DFT results

1. BaSrTi2O6 (Amm2): PBE average volume per atom 12.8 Å3/atom